First-principles data

Crystal, Space group, System, Method, Remark, Result, experiment
Mo2O3, #60, -, HSE, -, formation energy -1.62 eV/atom, -
Ni9Pd2B10, #12, -, GGA-PBEsol, -, density 8.00 g/cm³; energy above competing phases 22 meV/atom; states at Fermi level 0.27 per eV per atom, -
HgIn2GaSnP5, P21, -, r2SCAN+rVV10, -, bulk modulus 73 GPa, -
Ti4Pt15Bi, #166, -, r²SCAN, -, volume 15.9 Å³/atom, -
Hg3(BF4)2F4, #15, -, HSE06+D3, -, volume 14.8 Å³/atom, -
Rb17BaMg9OF35, #107, -, r2SCAN+rVV10, -, formation energy -3.41 eV/atom, -
Zr30In5BBi18, P-31m, -, r²SCAN, -, bulk modulus 102 GPa, -
Zn2Ta2NF11, C2/c, -, HSE, -, calculated least direct gap 4.98 eV; calculated band gap with spin-orbit coupling 4.90 eV; density 4.72 g/cm³; energy above competing phases 34 meV/atom, -
MgVO2, R-3m, -, HSE, -, calculated least direct gap 3.53 eV, -
MoAs2, #12, -, r²SCAN, -, shear modulus 95 GPa; Young's modulus 236 GPa, -
Sc3Ge2Te, #59, -, r2SCAN+rVV10, -, net magnetic moment 0.00 μB/atom, -
Ce6NbO12, #148, -, r²SCAN, -, calculated band gap 0.00 eV, -
Zr2IrAl3, R-3m, (02-21) surface, r²SCAN, -, work function 4.02 eV, -
Na2Nb2As2O, #139, -, GGA-PBEsol, -, bulk modulus 74 GPa, -
Ge2VO6, #65, -, r2SCAN+U, -, density 5.69 g/cm³; energy above competing phases 0 meV/atom, -
Ba2BiAlO6, P63mc, -, r²SCAN, -, bulk modulus 133 GPa, -
HfS2, #72, (1 0 0) facet, r2SCAN+rVV10, -, surface energy 0.08 J/m2, -
RePt4, #87, (3 0 1) facet, r²SCAN, -, surface energy 2.34 J/m2, -
Ni2CuB2, #164, -, r²SCAN, -, formation energy -0.02 eV/atom, -
Cu3Be2B3Te8, #7, interstitial hydrogen (H_i), "r2SCAN+rVV10, against HSE06's band edges", -, formation energy of interstitial H⁺ at the valence-band top 1.75 eV, -
GaTa52Se27, #79, "scheme: MBD-FI, parts: layers", HSE06+TS (on r2SCAN+D4's structures), -, exfoliation energy in HSE06+TS 17.0 meV/Å², -
K8PdTa7O23F, #99, -, r2SCANh, -, volume 12.6 Å³/atom, -
CsCa3Ir, #14, -, r²SCAN, -, calculated band gap 0.00 eV, -
Nd2Ni2S, #166, -, r²SCAN, -, shear modulus 35 GPa; Young's modulus 94 GPa, -
Cd(OH)Cl, #160, "(11-20) facet, against: Si", "band alignment (HSE06, as a correction to r2SCAN+rVV10)", -, barrier for electrons from silicon by HSE06 at the most stable face 0.44 eV; barrier for holes from silicon by HSE06 at the most stable face 2.45 eV; limiting barrier from silicon by HSE06 0.44 eV, -
Li4Sc3Zr7Ir8Cu3Sn6Sb4, #8, -, r²SCAN, -, "electronic permittivity 17.99; lowest optical vibration at Γ 51 cm⁻¹; highest vibration at Γ, with the longitudinal shift 401 cm⁻¹", -
GaAlSb2, #122, -, "the study of doping limits (r2SCAN, against HSE06's band edges)", -, p-type doping limit above the valence-band top -0.66 eV; n-type doping limit below the conduction-band bottom 0.02 eV, -
Mg3Sc2Al8Te8S10, #164, -, HSE06+D3, -, calculated least direct gap 3.01 eV; calculated band gap with spin-orbit coupling 2.57 eV; density 3.77 g/cm³; energy above competing phases 47 meV/atom, -
GeSe2, Fd-3m, -, r2SCAN+rVV10, -, formation energy -0.16 eV/atom, "GeSe2 (phase not stated): formation enthalpy = -0.322 eV/atom (single crystal, 298.15 K, mean of two discrepant calorimetric methods, uncertainty 12 kJ/mol, fluorine combustion)"
La2TiVO6, P21/c, (111) surface, "PET-MAD, on structures that it relaxed and DFT didn't", "on (111), next to V", "barrier to splitting gaseous CH4 by a learned potential, which relaxed the structures 0.34 eV; barrier to splitting adsorbed CH4 by a learned potential, which relaxed the structures 0.87 eV; transition-state energy for splitting CH4 by a learned potential, which relaxed the structures 0.34 eV", -
CuCrO4, #15, (1 1 -2) facet, r2SCAN+U+rVV10, -, surface energy 0.55 J/m2, -
Sr4Ca6(O2)(PO4)6, #2, -, r²SCAN, -, depth of the self-trapped hole's level 3.23 eV; hole self-trapping energy 1.62 eV, -